Calculated properties

Calculations on wurtzite lithium bromide (No. 186) with diffusion Monte Carlo on cohesion (with LDA's fixed nodes) yield a cohesive energy by diffusion Monte Carlo of 3.31 eV per atom. In the lab, LiBr (Fm-3m) shows a cohesive energy of 149 kcal/mol.
With diffusion Monte Carlo on cohesion (with LDA's fixed nodes), we obtain for Mg7Al22O40 (Cm) a cohesive energy by diffusion Monte Carlo of 6.19 eV per atom.
With diffusion Monte Carlo on cohesion (with LDA's fixed nodes), we obtain for Ba2Cs2O3 (No. 166) a cohesive energy by diffusion Monte Carlo of 3.98 eV per atom.
With diffusion Monte Carlo on cohesion (with LDA's fixed nodes), we obtain for C2N2 (Pbca) a cohesive energy by diffusion Monte Carlo of 5.50 eV per atom.
Calculations on calcite-type scandium borate with diffusion Monte Carlo on cohesion (with LDA's fixed nodes) yield a cohesive energy by diffusion Monte Carlo of 6.99 eV per atom.
With diffusion Monte Carlo on cohesion (with LDA's fixed nodes), we obtain for Al2SiTe (No. 122) a cohesive energy by diffusion Monte Carlo of 3.735 eV per atom.
With diffusion Monte Carlo on cohesion (with LDA's fixed nodes), we obtain for CaTeO3 (P21) a cohesive energy by diffusion Monte Carlo of 4.45 eV per atom.
Calculations on Ba3N4O9Si6 (No. 143) with diffusion Monte Carlo on cohesion (with LDA's fixed nodes) yield a cohesive energy by diffusion Monte Carlo of 6.22 eV per atom.
With diffusion Monte Carlo on cohesion (with LDA's fixed nodes), we obtain for ditellurium pentoxide (No. 4) a cohesive energy by diffusion Monte Carlo of 3.35 eV per atom.
Calculations on thortveitite (Sc2Si2O7) (C2/m) with diffusion Monte Carlo on cohesion (with LDA's fixed nodes) yield a cohesive energy by diffusion Monte Carlo of 6.82 eV per atom.
Calculations on Ba3S7Zr2 (No. 139) with diffusion Monte Carlo on cohesion (with LDA's fixed nodes) yield a cohesive energy by diffusion Monte Carlo of 5.40 eV per atom.
Calculations on Cl2INY2 (No. 12) with diffusion Monte Carlo on cohesion (with LDA's fixed nodes) yield a cohesive energy by diffusion Monte Carlo of 5.13 eV per atom.
With diffusion Monte Carlo on cohesion (with LDA's fixed nodes), we obtain for BaMg2Sb2 (No. 164) a cohesive energy by diffusion Monte Carlo of 2.96 eV per atom.
With diffusion Monte Carlo on cohesion (with LDA's fixed nodes), we obtain for Al4As3P (No. 215) a cohesive energy by diffusion Monte Carlo of 3.93 eV per atom.
Calculations on ScF3 (Pm-3m) with diffusion Monte Carlo on cohesion (with LDA's fixed nodes) yield a cohesive energy by diffusion Monte Carlo of 5.94 eV per atom. As measured, it has a cohesive energy of 5.86 eV per atom (heats of formation).
Calculations on Al11NO15 (No. 1) with diffusion Monte Carlo on cohesion (with LDA's fixed nodes) yield a cohesive energy by diffusion Monte Carlo of 6.35 eV per atom.